MnAl12 in Im-3, Tl substituting for Al, 8.33% Tl by r²SCAN → unit-cell edge length a 7.543 Å, ⟨d⟩ from the doped site to its 11 NNs 2.898 Å, lattice volume change on a per-atom basis 5.315 %
Y2CuTe in P21/m by r²SCAN → unit-cell edge length a 4.096 Å, lattice parameter b 4.379 Å, lattice parameter c 11.58 Å